Computed values

[HSE06] Cu6TaVTe8 (P-4m2): computed maximum bandgap in the neighbourhood of the Fermi energy = 1.433 eV, computed HOMO-LUMO energy gap ΔE_HL = 1.433 eV
[r²SCAN] Ti5Pt5Ge3Si2 (R3m), Hf substituting for Ti (site 5 of 5), 20% Hf: computed maximum bandgap in the neighbourhood of the Fermi energy = 1.146 eV, computed HOMO-LUMO energy gap ΔE_HL = 1.146 eV
[HSE06] Al1 O8 Sc1 Ta2 (P2/m), neutral missing O atom (v(O)) (next to 2 Sc and 1 Ta), simulation box of 24 atoms (remark: doubtful: the moment doesn't fit the electron count, so bands are partly filled on this k-mesh): computed maximum bandgap in the neighbourhood of the Fermi energy = 2.549 eV, computed HOMO-LUMO energy gap ΔE_HL = 0.000 eV, total magnetization of the cell = 0.755 Bohr magnetons, highest spin magnetic moment among all atomic sites = 0.058 Bohr magnetons
[HISS] Bi1 Br1 O2 Sr1 (P21/m): computed maximum bandgap in the neighbourhood of the Fermi energy = 5.080 eV, computed HOMO-LUMO energy gap ΔE_HL = 5.080 eV
[LDA] Al1 Bi1 Ca2 O6 (P21/c), Sn-on-Bi substitution (Sn(Bi)), site fraction 1/4 (remark: doubtful: the result may have an error that comes from the set-up or the analysis): computed maximum bandgap in the neighbourhood of the Fermi energy = 2.283 eV
[vdW-DF-cx] GaAl4As2Sb3 (I-4m2), Cd substituting for Ga, 1 in 5: computed maximum bandgap in the neighbourhood of the Fermi energy = 1.188 eV, computed HOMO-LUMO energy gap ΔE_HL = 0.000 eV
[HSE06] ordered Ga0.25Al0.75As (P3m1): computed maximum bandgap in the neighbourhood of the Fermi energy = 1.971 eV, computed HOMO-LUMO energy gap ΔE_HL = 1.971 eV; vs experiment: Ga0.25Al0.75As (alloy, F-43m): band gap 2.0 eV (300 K, indirect, Schottky barrier photoresponse)
[DSH] As1 O3 Sc1 (R3m), Ge-on-As substitution (Ge(As)), site fraction 1/7 (remark: doubtful): computed maximum bandgap in the neighbourhood of the Fermi energy = 3.534 eV